Pb2ZrTiO6 (PZT 50/50) (space group I4mm, no. 107), +2.4% uniaxial strain along [001], other dimensions held
functional: GGA-PBEsol
mean distance to the nearest neighbour: 2.045 Å
shortest distance from Pb to its first shell of neighbours: 2.531 Å
longest distance from Pb to its first shell of neighbours: 2.890 Å

spinel magnesium orthosilicate, -0.8% uniaxial strain along [110]
functional: GGA-PBEsol
calculated band gap: 4.93 eV
experimental value: unstrained Mg2SiO4 (forsterite, olivine, Pnma): band gap 8.8 eV (approximate)

cadmium zinc selenide Cd4ZnSe5 (space group Imm2, no. 44)
functional: PET-MAD-S 1.6 (machine-learned potential)
bulk modulus: 50 GPa

AlBN2 (space group P-6m2, no. 187)
functional: DFT-LDA
calculated band gap: 2.25 eV